Calculated properties

| crystal | system | theory | remark | specific resistance added to the clean boundary's [fΩ m²] | specific resistance [fΩ m²] | mean electron reflection probability [%] | Landauer conductance per area [×10¹⁵ S/m²] |
|---|---|---|---|---|---|---|---|
| Al substituting for Si at the (101) twin boundary in C54 TiSi2 | 1.24 solute atoms per nm², with a the shortest axis and c the longest | PBEsol + Landauer transport | the same calculation in r2SCAN missed its lab check on pure metals' clean boundaries; may not be converged | -0.004 | 0.966 | 38.3 | 0.3965 |
| Cl at the Σ9 (114)[1-10] symmetric tilt grain boundary in bcc W | interstitial, 1.17 solute atoms per nm² | r2SCAN + Landauer transport | this method missed its lab check on pure metals' clean boundaries; may not be converged | 0.17 | 1.49 | 56.5 | 0.3786 |
| F at the Σ5 (310)[001] symmetric tilt grain boundary in fcc Al | substituting for Al, 3.96 solute atoms per nm² | r2SCAN + Landauer transport | this method missed its lab check on pure metals' clean boundaries; the solute changed the boundary's structure; may not be converged | 0.46 | 0.806 | 53.7 | 0.6659 |
| Mn substituting for Ru at the Σ9 (221)[1-10] symmetric tilt grain boundary in CsCl-type RuAl | 1.25 solute atoms per nm² | LDA + Landauer transport | the same calculation in r2SCAN missed its lab check on pure metals' clean boundaries; what a magnetic solute adds depends strongly on the functional; may not be converged | 0.158 | 0.974 | 57.3 | 0.5884 |
| Sn at the Σ3(112)[1-10] symmetric tilt GB in fcc Ir | substituting for Ir, 5.52 solute atoms per nm² | PBEsol + Landauer transport | the same calculation in r2SCAN missed its lab check on pure metals' clean boundaries; may not be converged | 0.259 | 0.822 | 62.4 | 0.7586 |
| Cl at the (11-23)[1-100] symmetric tilt grain boundary in hcp Ru | substituting for Ru, 1.21 solute atoms per nm² | r2SCAN + Landauer transport | this method missed its lab check on pure metals' clean boundaries; may not be converged | 0.028 | 0.678 | 54.2 | 0.7991 |
| F at the Σ3(112)[1-10] symmetric tilt GB in fcc Cu | substituting for Cu, 3.19 solute atoms per nm² | LAK + Landauer transport | the same calculation in r2SCAN missed its lab check on pure metals' clean boundaries; the solute changed the boundary's structure; may not be converged | 0.418 | 0.527 | 37.2 | 0.7066 |
| Mo substituting for Cu at the (211) twin boundary in θ-CuAl2 | 1.36 solute atoms per nm² | r2SCAN + Landauer transport | this method missed its lab check on pure metals' clean boundaries; may include another fault beside the boundary; may not be converged | 0.138 | 1.05 | 50.0 | 0.4758 |
| cobalt substituting for Si at the Σ9 (221)[1-10] symmetric tilt grain boundary in fluorite CoSi<sub>2</sub> | 0.79 solute atoms per nm² | LDA + Landauer transport | the same calculation in r2SCAN missed its lab check on pure metals' clean boundaries; a lower, rearranged form isn't counted; what a magnetic solute adds depends strongly on the functional; the functionals differ on the solute's moment; may not be converged; its magnetic state is unsure | 0.87 | 2.74 | 69.3 | 0.2526 |
| Ti at the Σ9 (221)[1-10] symmetric tilt grain boundary in bcc Mo | substituting for Mo, 3.36 solute atoms per nm² | r2SCAN + Landauer transport | this method missed its lab check on pure metals' clean boundaries; may not be converged | -0.077 | 0.816 | 49.5 | 0.6059 |
| Co substituted on the Al site at the Al<sub>3</sub>Sc (L1₂) Σ3 (112)[1-10] symmetric tilt boundary | 0.61 solute atoms per nm² | r2SCAN + Landauer transport | this method missed its lab check on pure metals' clean boundaries; what a magnetic solute adds depends strongly on the functional; the functionals differ on the solute's moment; may not be converged | 0.14 | 1.91 | 51.8 | 0.2709 |
| Ru_Si substitutional defect at the (101) twin boundary of MnP-type NiSi | 0.99 solute atoms per nm² | r2SCAN + Landauer transport | this method missed its lab check on pure metals' clean boundaries; a lower structure may exist; may not be converged | 0.74 | 2.42 | 60.1 | 0.2486 |